{"formula": "reaction Ru(cymene)(chd)* → Ru(cymene)* + chd* on Ru(10-15) precovered with 0.6 cymene per nm²", "case": "1.69 nm² cell, chd: 1,3-cyclohexadiene, cymene: p-cymene", "xc": "RPBE//rev-vdW-DF2", "remark": "an adsorbate's ring lies on the surface, and has nearly left its metal; it may split as it lands; the barrier may be far too high, as the path may not begin at the reactant's lowest pose; the layer rearranges into a higher form than its reference, and a lower one may exist; close to its periodic image, so may depend on the cell's size; the search may have missed a lower arrangement of the layer", "activation barrier from the adsorbed reactant [eV]": 1.04}
{"formula": "cubic molybdenum (Mo)", "sg": "Im-3m, no. 229", "case": "free-standing (110) slab, 2.9 nm thick,, 13 atomic layers thick, top surface covered by an ordered fluorine overlayer at 7.1 atoms nm⁻²", "xc": "RPBE on rescaled r2SCAN geometries", "remark": "this method missed its lab check on elements' work functions", "work function (mean of the top and bottom faces) [eV]": 4.70}
{"formula": "dimerized Si(100) (2×1) with a monolayer of Cl, one on each dimer atom", "case": "B atom (in BH3; bonded to 3 H, and to 2 Si of the surface) of reacted BH3 (inserted into a surface Si-Si bond), adsorbed at a surface density of 0.85 × 10¹⁴ per cm²", "xc": "r2SCAN+rVV10", "remark": "other products may be lower", "shortest bond length B-H [Å]": 1.20, "longest bond length B-H [Å]": 1.23, "shortest bond length B-Si (to the surface) [Å]": 2.00, "longest bond length B-Si (to the surface) [Å]": 2.07, "height above the adsorbate-free surface's top heavy atom [Å]": -0.7}
{"formula": "F on O's site in amorphous In-Ga-Zn oxide (In:Ga:Zn = 2:1:2)", "case": "at an O site originally bonded to Ga at 1.90 Å, In at 2.04 Å, In at 2.11 Å", "xc": "HSE06", "remark": "a learned potential made the glass; not checked against measurements; one site in one model", "Fermi level, counted upwards from the conduction band minimum, at which the ion takes two electrons and parts into a neutral O vacancy and a distant ion (charge +1) [eV]": 0.50}